| compound | space group | case | functional | electronic DOS in a window of about ±0.4 eV centered on the Fermi energy [states/eV per atom] | spin polarisation near the Fermi level [%] | largest on-site spin moment [Bohr magnetons] |
|---|---|---|---|---|---|---|
| Fe3ZnC | Pm-3m | neutral Zn vacancy, 35-atom cell | r²SCAN | 0.743 | -54.30 | 2.467 |